Calculated properties

Within r2SCAN+rVV10, Pca21-phase ZrO2 doped with 6.25% Y and 3.12% Ce (cation-site basis) and containing 1.56% compensating O vacancies (O-site basis) (σ = 0, Zr29Y2CeO63 SQS (one configuration), homogeneous P reversal through Pbcm, O anions traversing the metal planes) is found to have a volume per cation at the transition state of 33.78 Å3 and a computed band gap (at the transition state) of 1.99 eV.
MeCpH adsorbed on Rh(211) (MeCpH: 1-methylcyclopentadiene) was studied in r2SCAN+rVV10//rev-vdW-DF2 (remark: the same calculation in rev-vdW-DF2 missed its lab check on binding energies; the slab's lower magnetic state isn't used), where its harmonic ΔG_ads at 200 °C, 10 Pa equals -1.85 eV, its harmonic ΔG_ads at 300 °C, 10 Pa equals -1.56 eV and its harmonic ΔG_ads at 400 °C, 10 Pa equals -1.28 eV.
the gas-phase dissociation CF3CHF → CF3CH + F (parent molecule: 1,2,2,2-tetrafluoroethyl radical) was studied in PBE0-D3(BJ)//ωB97X-D3(BJ) (remark: not checked against measurements), where its bond dissociation energy D_0 equals 5.14 eV.
Within r2SCAN, an In atom (bonded to 6 O at 2.14 to 2.30 Å) (the lower in coupling of 2 such) in a-In–Ga–Zn–O with cation ratio In:Ga:Zn = 4:1:1 (melt-quench model no. 4, without defects) (remark: such values missed their lab check, which had only other elements; a learned potential made the glass; the sign means little, as η is near 1) is found to have a ¹¹⁵In quadrupole coupling C_Q (eQV_zz/h) of -100 MHz and a quadrupole asymmetry parameter η of 0.96.
The band of the rock of CH3 bonded to Si (the lower in wavenumber of 2 such; one mode per cell) at the reacting site after the step O-H* + SiMe2(NMe2)2 → O-SiMe2(NMe2)* + HNMe2 on hydroxylated (-111) face of monoclinic-phase HfO2 with singly coordinated OH at 2.3 nm⁻² and bridging OH at 2.3 nm⁻² (slab model with a cell area of 1.3 nm²) was studied in rev-vdW-DF2 (remark: not checked against measurements; the product may have lower forms), where its infrared intensity I⊥ (per cell, field perpendicular to the surface plane) equals 0.0 km/mol.
A C atom (bonded to 3 H and N; one of 8 alike) of intact adsorbed Hf(NMe2)4 on Ru(0001) slab with an ordered (2×2) overlayer of O adatoms in threefold hcp positions (¼ monolayer) (adsorbate coverage of 0.99 per nm²) was studied in r2SCAN+rVV10, where its min. C-H bond distance equals 1.09 Å, its d_max(C–H) equals 1.10 Å, its bond length d(C-N) equals 1.45 Å and its vertical offset Δz from the highest non-H atom of the pre-adsorption surface equals 2.2 Å.
Within r2SCAN+rVV10 + harmonic transition-state theory on rescaled rev-vdW-DF2 geometries and vibrations, outward diffusion of H at the Ru/Si-terminated CsCl-type RuSi(110) surface (1.4 H atoms/nm², from its most stable site 2.15 to 4.3 Å deep to that up to 2.15 Å deep, no tunneling) (remark: not checked against measurements) is found to have a log₁₀[k(200 °C)/s⁻¹] of 11.8, a log₁₀[k(300 °C)/s⁻¹] of 12.1 and a log₁₀[k(400 °C)/s⁻¹] of 12.2.
the homogeneous gas reaction IrF6 + H → IrF5 + HF (abstraction by H) was studied in transition-state theory with Eckart tunneling on r2SCAN-D4//ωB97X-D3(BJ) (remark: not checked against measurements; spin-contaminated; part of the path wasn't followed, so the barrier may be higher; strong spin-orbit coupling is left out), where its log10(k∞/cm³ molecule⁻¹ s⁻¹) at 100 °C equals -8.7, its log10(k∞/cm³ molecule⁻¹ s⁻¹) at 200 °C equals -8.8, its log10(k∞/cm³ molecule⁻¹ s⁻¹) at 300 °C equals -8.8 and its log10(k∞/cm³ molecule⁻¹ s⁻¹) at 400 °C equals -8.9.
Ni(111) with adsorbed CH3N(C)CH2CN(CH2)CH3 was studied in rev-vdW-DF2, where its nearest surface Ni distance from adsorbate C equals 1.85 Å, its nearest surface Ni distance from adsorbate N equals 1.99 Å, its max. C-N bond length (adsorbate) equals 1.48 Å and its C-C bond length of the adsorbed species equals 1.54 Å.
the exchange reaction NbF5(g) + SiCl4(g) → NbClF4(g) + SiCl3F(g) was studied in r2SCAN-D4//ωB97X-D3(BJ) (remark: not checked against measurements), where its ΔrH(298 K) equals -25.2 kJ/mol.
Within HSE06-D3(BJ)//r2SCAN+rVV10, the reaction NH2* + OctPO3H2 → C8H18O3P* + NH3 (OctPO3H2 = octylphosphonic acid) on amorphous Si3N4 with 4.3×10¹⁴ cm⁻² NH2 and 4.3×10¹⁴ cm⁻² NH (2.33 nm² periodic slab model) (remark: r2SCAN+rVV10 missed its lab check on barriers; its edge-sharing tetrahedra may be unusually reactive; one patch of a glass that a learned potential made; the slab has a lower form) is found to have an ETS − EIS, with the adsorbed state as initial state (IS) of 0.73 eV and an energy of the transition state with respect to the separated reactants of -1.33 eV.
Within r2SCAN+rVV10, a full inhibitor layer of pinacolborane (bound by HBpin + H* → BC6H12O2* + H2) on amorphous SiO2 with 4.1 OH per nm² (1.45 nm² cell, 2.8 molecules per nm²) (remark: one patch of a glass that a learned potential made; sensitive to the site; the slab has a lower form; this layer may not form) is found to have a diameter of the largest gap after removing the most weakly bound molecule of 4.7 Å, a projected vdW area of the molecules per unit surface area, overlaps counted once of 0.91, a diameter of the largest gap in the layer of 1.2 Å and a mean vertical distance from the surface to the molecules' topmost atoms of 4.7 Å.
The reaction O-H* + MoO2Br2 → O-MoO2Br* + HBr at a full inhibitor layer of aniline (bound by aniline + OH* → C6H6N* + H2O; 4.5 per nm²) on a-Al2O3 (7.2 OH/nm²) (1.11 nm² periodic slab model) was studied in r2SCAN+rVV10 (remark: not checked against measurements; one patch of a glass that a learned potential made; the slab has a lower form; the top may be a constrained point on the way into the layer), where its energy of the transition state with respect to the separated reactants equals 1.22 eV and its change in transition-state energy on inhibition, inhibited minus uninhibited, most favourable site on each surface equals 2.24 eV.
the formation of PtF* and HF* from PtF2* and H* on the Si-terminated (011) facet of PtSi (unit cell with b < a < c) was studied in harmonic transition-state theory on RPBE//rev-vdW-DF2 (remark: only an estimate, as no saddle converged; further bonds break past the saddle), where its log10 of the reverse rate constant in s⁻¹ at 300 °C, per site at unit coverages equals -0.9.
Within PBEsol ΔSCF on r2SCAN+rVV10 geometries, an O atom (bonded to C, and to 3 Mo of the surface) of intact adsorbed tBuCOOH on uncovered (110) face of molybdenum (adsorbate coverage of 0.89 per nm²) (remark: its lab check passed, but had no case like this) is found to have an O 1s binding energy (referenced to the Fermi level, calibrated to one measured line) of 532.03 eV.
the gas-phase dissociation AlH(OH2)⁻ (in loosely held pieces) → Al(OH2)⁻ (rearranged) + H was studied in ωB97M-V//ωB97X-D3(BJ) (remark: not checked against measurements), where its E_diss at 0 K equals 0.44 eV.
Within transition-state theory on optB88-vdW//r2SCAN+rVV10, HfCl4 adsorbed on a full inhibitor layer of (dimethylamino)trimethylsilane (bound by SiMe3(NMe2) + H* → SiC3H9* + C2H7N; 2.5 per nm²), less one molecule per cell, on disordered RuO2 layer on Ru(0001), with 3.8 OH per nm² (a model of ruthenium's native oxide) (1.57 nm² cell, gas at 10 Pa) (remark: not checked against measurements; its electronic state is in doubt; one patch of a glass that a learned potential made; with estimated vibrations) is found to have a common logarithm of the fraction of sites occupied by the intact molecule at equilibrium at 250 °C, disregarding reactions of 0.0.
Within scalar-relativistic r2SCAN, the Mn + Pd system (two neutral atoms in free space) (lowest electronic state found, interaction energy divided by the bare nuclear Coulomb repulsion) (remark: not checked against measurements) is found to have a ratio of the interatomic potential to the unscreened nuclear Coulomb repulsion at 2 Å of -0.000230.
Within RPBE//rev-vdW-DF2, CH3N(CH3)CH2CHN(CH2)CH2* on Si-terminated NiSi2(111) (remark: the same calculation in rev-vdW-DF2 missed its lab check) is found to have a formation energy taking CH4(g), NH3(g) and H2(g) as reference states of 7.92 eV.
gaseous TaCl(OH)⁻ (triplet, anion of: chloro(hydroxo)tantalum) was studied in ωB97X-D3(BJ) (remark: a ground state's spin is unsure), where its r(Ta-Cl) equals 2.379 Å, its r(Ta-O) equals 1.901 Å and its angle Cl-Ta-O equals 180 °.
the gas-phase abstraction Ir(EtCp)(cod) + OH → Ir(cyclo[C(CH2CH2)CHCHCHCH])(cod) + H2O (cod: 1,5-cyclooctadiene) was studied in r2SCAN-D4//ωB97X-D3(BJ) (remark: the same calculation in ωB97M-V missed its lab check on transition metals' reaction enthalpies), where its ΔrH(298 K) equals -76.0 kJ/mol.
Within HSE06 on r2SCAN geometries, an O atom (bonded to 3 In; 3.43 Å from the defect) at an O vacancy holding two H (charge 0; as two H on metals; the missing O was bonded to 2 In and 2 Zn; nearest metals Zn at 2.0 Å, In at 2.1 Å, In at 2.2 Å, Zn at 2.5 Å and Zn at 3.4 Å) in a-In–Ga–Zn–O with cation ratio In:Ga:Zn = 2:1:1 (remark: such values missed their lab check; a learned potential made the glass) is found to have a ¹⁷O quadrupolar coupling constant C_Q of 4.37 MHz.
A Mo_Si center in 4H-silicon carbide [P63mc, no. 186] (k configuration on the Si sublattice, M(q = +1) = 1 μ_B, M(q = 0) = 2 μ_B) was studied in HSE06 (remark: such values missed their lab check), where its emission bandwidth at 0 K for electron capture by a center of charge +1 equals 0.39 eV and its PL FWHM (0 K, hole capture, initial charge 0) equals 0.40 eV.
the gas-phase ion-pair formation e⁻ + SeMe(SH) → SeMe⁺ + SH⁻ + e⁻ was studied in r2SCAN-D4//ωB97X-D3(BJ) (remark: not checked against measurements), where its thermochemical threshold Eth(0 K) equals 8.98 eV.